Calculations on [Co(H$_{2}$O)$_{6}$]²⁺ + C$_{2}$H$_{7}$NO = [Co(C$_{2}$H$_{7}$NO)(H$_{2}$O)$_{4}$]²⁺ + 2 H$_{2}$O (aqueous) (ligand, in any protonation state: ethanolamine) with ωB97M-V/SMD//B3LYP-D4 with 12 explicit outer waters (remark: this method missed its lab check; the method's mean absolute error on like measurements is 1.8 log units) yield a log10 of the binding constant at 25 °C of 4.5 and a standard Gibbs energy of reaction at 25 °C of -25.5 kJ/mol. Calculations on [Au(H$_{2}$O)$_{4}$]³⁺(aq) + C$_{3}$H$_{4}$N$_{2}$(aq) ⇌ [Au(C$_{3}$H$_{4}$N$_{2}$)(H$_{2}$O)$_{3}$]³⁺(aq) + H$_{2}$O (ligand, in any protonation state: pyrazole) with ωB97M-V/SMD//B3LYP-D4 with 12 explicit outer waters (remark: this method missed its lab check; the method's mean absolute error on like measurements is 1.8 log units) yield a log10 of the binding constant at 25 °C of 10.3 and a standard Gibbs energy of reaction at 25 °C of -58.9 kJ/mol. Calculations on the formation of [In(C$_{3}$H$_{6}$NO$_{3}$)(H$_{2}$O)$_{4}$]²⁺ and 2 H$_{2}$O from [In(H$_{2}$O)$_{6}$]³⁺ and C$_{3}$H$_{6}$NO$_{3}$⁻ in aqueous solution (ligand, in any protonation state: L-serinate) with ωB97M-V/C-PCM//B3LYP-D4 with no outer waters (remark: the same calculation in ωB97M-V/SMD missed its lab check) yield a log10 of the binding constant at 25 °C of 27.7. Calculations on the reaction of aqueous [Cd(H$_{2}$O)$_{7}$]2+ with F- to form [CdF(H$_{2}$O)$_{5}$]+ and 2 H$_{2}$O with PBE0-D3(BJ)/SMD//B3LYP-D4 with 12 explicit outer waters (remark: the same calculation in ωB97M-V/SMD missed its lab check; the method's mean absolute error on like measurements is 2.2 log units) yield a log10 of the binding constant at 25 °C of 3.6. Calculations on the aqueous-phase ligand exchange [Ni(C$_{2}$H$_{3}$O$_{2}$)(H$_{2}$O)$_{5}$]⁺ + C$_{2}$H$_{3}$O$_{2}$⁻ → [Ni(C$_{2}$H$_{3}$O$_{2}$)$_{2}$(H$_{2}$O)$_{3}$] + 2 H$_{2}$O (ligand, in any protonation state: acetate) with PBE0-D3(BJ)/SMD//B3LYP-D4 with no outer waters (remark: the same calculation in ωB97M-V/SMD missed its lab check; the method's mean absolute error on like measurements is 8.8 log units) yield a log10 of the binding constant at 25 °C of 6.2. With ωB97M-V/SMD//B3LYP-D4 with 12 explicit outer waters, we obtain for the formation of [Y(H$_{2}$PO$_{4}$)(H$_{2}$O)$_{7}$]²⁺ from [Y(H$_{2}$O)$_{8}$]³⁺ and H$_{2}$PO$_{4}$⁻ in aqueous solution with release of H$_{2}$O (ligand, in any protonation state: phosphate) (remark: this method missed its lab check; the method's mean absolute error on like measurements is 1.8 log units) a log10 of the binding constant at 25 °C of 2.6 and a standard Gibbs energy of reaction at 25 °C of -14.7 kJ/mol. Calculations on [Al(H$_{2}$O)$_{6}$]³⁺(aq) + NH$_{2}$OH(aq) ⇌ [Al(NH$_{2}$OH)(H$_{2}$O)$_{5}$]³⁺(aq) + H$_{2}$O (ligand, in any protonation state: hydroxylamine) with ωB97M-V/SMD//B3LYP-D4 with 12 explicit outer waters plus a DLPNO-CCSD(T) correction found without them (remark: the same calculation in ωB97M-V/SMD missed its lab check; the method's mean absolute error on like measurements is 2.3 log units) yield a log10 of the binding constant at 25 °C of 4.2. Calculations on the complexation equilibrium [Co(H$_{2}$O)$_{6}$]²⁺ + Br⁻ ⇌ [CoBr(H$_{2}$O)$_{5}$]⁺ + H$_{2}$O in water with ωB97M-V/SMD//B3LYP-D4 with 12 explicit outer waters (remark: this method missed its lab check; the method's mean absolute error on like measurements is 1.8 log units) yield a log10 of the binding constant at 25 °C of 0.4 and a standard Gibbs energy of reaction at 25 °C of -2.4 kJ/mol. With r²SCAN-D4/SMD//B3LYP-D4 with no outer waters, we obtain for the anation of aqueous [SnCl$_{4}$(H$_{2}$O)$_{2}$] by Cl⁻ to give [SnCl$_{5}$(H$_{2}$O)]⁻ and H$_{2}$O (remark: the same calculation in ωB97M-V/SMD missed its lab check; the method's mean absolute error on like measurements is 8.8 log units) a log10 of the binding constant at 25 °C of 10.8. With ωB97M-V/SMD//B3LYP-D4 with 12 explicit outer waters, we obtain for the binding of the C$_{6}$H$_{4}$N$_{3}$⁻ anion to [Co(H$_{2}$O)$_{6}$]²⁺ yielding [Co(C$_{6}$H$_{4}$N$_{3}$)(H$_{2}$O)$_{5}$]⁺ + H$_{2}$O in water (ligand, in any protonation state: benzotriazole) (remark: this method missed its lab check; the method's mean absolute error on like measurements is 1.8 log units) a log10 of the binding constant at 25 °C of 4.0 and a standard Gibbs energy of reaction at 25 °C of -23.0 kJ/mol. With PBE0-D3(BJ)/SMD//B3LYP-D4 with no outer waters, we obtain for the displacement of 2 H$_{2}$O from [AgCl(H$_{2}$O)$_{2}$] by Cl⁻ to yield [AgCl$_{2}$]⁻ in water (remark: the same calculation in ωB97M-V/SMD missed its lab check; the method's mean absolute error on like measurements is 8.8 log units) a log10 of the binding constant at 25 °C of 12.2. With LC-ωPBE-D3(BJ)/SMD//B3LYP-D4 with no outer waters, we obtain for the formation of [Ru(NCS)(H$_{2}$O)$_{5}$]²⁺ from [Ru(H$_{2}$O)$_{6}$]³⁺ and NCS⁻ in aqueous solution with release of H$_{2}$O (ligand, in any protonation state: thiocyanate) (remark: the same calculation in ωB97M-V/SMD missed its lab check; the method's mean absolute error on like measurements is 8.8 log units) a log10 of the binding constant at 25 °C of 13.9.